Simulation summary

- YHf3Fe8 in R3m: DFT (r2SCAN) Y magnetic moment -0.44 μB